First-principles data

MoPAs (010) [Cmc2₁], 5.8 Å thin film | PBE | γ_surf 0.9 J/m²
LaIrP [I41md], (110) surface, 4.4 Å film | PBE (remark: doubtful: it includes the strain energy of another functional's geometry) | γ_surf 1.0 J/m²
Mg₄ZnO₅ (100) [C2/m], 4.3 Å thin film | rigid-ion Morse (force field) | γ_surf 3.0 J/m²
α-sodium azide (100), 8.9 Å thin film | PBEsol | γ_surf 0.2 J/m²
KCo₂SbAs (100) [I4mm], 5.7 Å thin film | PBEsol | γ_surf 1.1 J/m²
TiGeSb (100) [P4/nmm], 7.4 Å thin film | LDA (remark: doubtful: it includes the strain energy of another functional's geometry) | γ_surf 1.6 J/m²
ZrSnO₄ (001) [I4₁/amd], 6.9 Å thin film | PBE | γ_surf 1.8 J/m²
TiWO₅ (100) [Pmn2₁], 5.7 Å thin film | PBE | γ_surf 0.6 J/m²
monoclinic caustic soda (010) [P2₁/m], 5.1 Å thin film | PBEsol | γ_surf 0.5 J/m²
FeIrAl2 [Fm-3m], (110) surface, 4.1 Å film | PBEsol | γ_surf 2.3 J/m²
TiRuO₄ (010) [Cmmm], 10.0 Å thin film | PBE | γ_surf 0.6 J/m²
FeSi-type RuSi [P213], (001) surface, 9.4 Å film | PBE (remark: doubtful: it includes the strain energy of another functional's geometry) | γ_surf 2.2 J/m²
Ni₂Cu (100) [I4/mmm], 3.7 Å thin film | PBE (remark: doubtful: it includes the strain energy of another functional's geometry) | γ_surf 2.5 J/m²
lanthanum copper oxyselenide (LaCuOSe) [P4/nmm], (100) surface plane, 4.1 Å thin film | MACE-MPA-0 (machine-learned potential) | γ_surf 0.6 J/m²
InGaS₃ (001) [C2/m], 7.0 Å thin film | PET-OMAD-S (machine-learned potential) (remark: doubtful: a label or description may not fit the structure that was computed) | γ_surf 0.5 J/m²
MnFe₂Co₂ (001) [C2/m], 4.5 Å thin film | PET-OMat-S (machine-learned potential) | γ_surf 2.8 J/m²
TaWGeSi3 [Amm2], (010) surface, 9.2 Å film | PBEsol | γ_surf 2.4 J/m²
lithium hexafluorohafnate (Li₂HfF₆) [P3̄1m], (112̄0) surface plane, 10.1 Å thin film | PBE | γ_surf 0.8 J/m²
MoSiC₂ (101̄0) [P6₃mc], 5.4 Å thin film | PET-OMAD-S (machine-learned potential) | γ_surf 1.8 J/m²
CoCu₂ (0001) [P3̄m1], 12.7 Å thin film | PBE | γ_surf 1.4 J/m²
WMoGeSi₃ (010) [Amm2], 9.1 Å thin film | r2SCAN+rVV10 (remark: doubtful: it includes the strain energy of another functional's geometry) | γ_surf 2.5 J/m²
rock-salt BaS [Fm-3m], (110) surface, 17.8 Å film | SevenNet-l3i5 (machine-learned potential) | γ_surf 0.6 J/m²
RhCuAl₄ (100) [I422], 6.0 Å thin film | PET-MAD-S 1.6 (machine-learned potential) | γ_surf 1.7 J/m²
ZB gallium monoarsenide (110), 8.1 Å thin film | PET-OMAD-S (machine-learned potential) | γ_surf 0.6 J/m²; vs experiment: surface energy = 0.87 J/m² ((110) face, fracture energy, fracture experiments)